Simulation summary

compound  case  functional  remark  result
low-density non-crystalline InGaZnO₄ (mass density 5.24 g/cm³)  H atom (neighbours In at 1.78 Å (which has 4 O), Zn at 1.88 Å (4 O); nearest O at 2.44 and 2.65 Å) at an O vacancy holding one H (charge 0; as H on metal; the missing O was bonded to 2 In and 2 Zn; nearest metals In at 2.0 Å, Zn at 2.2 Å, Zn at 2.2 Å, In at 2.2 Å and Ga at 2.7 Å)  DFT (r2SCAN)  a learned potential made the glass; it may ionize in a larger cell; this form is never the stable one in HSE06  s-like net spin within the atom's PAW radius 0.006 electrons
a-Ga-Zn-O (cation ratio Ga:Zn = 2:1)  Zn atom (neighbours O at 1.86, 1.88 and 1.91 Å; nearest metal Ga at 3.10 Å; 2.3 Å from the defect) at an O vacancy (charge +1; the missing O was bonded to 2 Ga and 1 Zn; nearest metals Ga at 1.7 Å, Zn at 2.3 Å, Ga at 3.1 Å, Ga at 3.3 Å and Ga at 3.4 Å)  DFT (r2SCAN)  a learned potential made the glass; it may ionize in a larger cell; this form is never the stable one in HSE06  s-like net spin within the atom's PAW radius 0.003 electrons; α minus β p-electron population in the atom's PAW sphere 0.004 electrons; l = 2 spin population in the atom's PAW augmentation sphere 0.006 electrons
a-In-Zn-O (cation ratio In:Zn = 5:1)  In atom (neighbours O at 2.04, 2.04 and 2.15 Å; nearest metal Zn at 3.13 Å; 2.71 Å from the defect) with the most spin in its sphere at an O vacancy holding one H (charge 0; as H on metal; the missing O was bonded to 4 In; nearest metals In at 1.8 Å, In at 2.4 Å, In at 2.7 Å, In at 2.7 Å and Zn at 3.4 Å)  HSE06 on r2SCAN geometries  a learned potential made the glass; it may ionize in a larger cell; this form is never the stable one in HSE06  s-like net spin within the atom's PAW radius 0.128 electrons; α minus β p-electron population in the atom's PAW sphere 0.091 electrons; l = 2 spin population in the atom's PAW augmentation sphere 0.004 electrons
amorphous form of Ga₂O₃  O atom (neighbours Ga at 1.85 Å (which has 5 O), Ga at 1.87 Å (4 O), Ga at 1.91 Å (3 O); 5.02 Å from the defect) at an O vacancy holding one H (charge 0; as H on metal; the missing O was bonded to 3 Ga; nearest metals Ga at 1.9 Å, Ga at 2.1 Å, Ga at 2.1 Å, Ga at 3.1 Å and Ga at 3.6 Å)  DFT (r2SCAN)  a learned potential made the glass; this form is never the stable one in HSE06  s-like net spin within the atom's PAW radius 0.012 electrons; α minus β p-electron population in the atom's PAW sphere 0.049 electrons
amorphous 2:3:1 indium-gallium-zinc oxide  O atom (neighbours Ga at 2.05 Å (which has 5 O), In at 2.14 Å (5 O), In at 2.16 Å (6 O), In at 2.25 Å (4 O); 5.12 Å from the defect) at an O vacancy with one H 6.0 Å away (charge 0; as H on metal; the missing O was bonded to 1 In and 2 Ga; the metals nearest to the vacant site are In at 2.0 Å, Zn at 2.2 Å, Ga at 2.5 Å, Ga at 3.0 Å and In at 3.1 Å)  HSE06 on r2SCAN geometries  a learned potential made the glass; this form is never the stable one in HSE06  s-like net spin within the atom's PAW radius 0.008 electrons; α minus β p-electron population in the atom's PAW sphere 0.061 electrons
a-In-Ga-O (cation ratio In:Ga = 1:1)  In atom (neighbours O at 2.10, 2.13, 2.14, 2.15 and 2.25 Å; nearest metal In at 3.17 Å; 7.23 Å from the defect) at an O vacancy holding one H (charge 0; as H on metal; the missing O was bonded to 2 In and 1 Ga; nearest metals Ga at 2.0 Å, In at 2.0 Å, In at 2.1 Å, In at 3.7 Å and Ga at 3.7 Å)  LAK on r2SCAN geometries  a learned potential made the glass; it may ionize in a larger cell; this form is never the stable one in HSE06  s-like net spin within the atom's PAW radius 0.003 electrons; α minus β p-electron population in the atom's PAW sphere 0.000 electrons; l = 2 spin population in the atom's PAW augmentation sphere 0.000 electrons